Calculated properties

HSE06 hybrid DFT predicts that Cs₃F₇Y [Cm] has a calculated electronic band gap of 3.00 eV.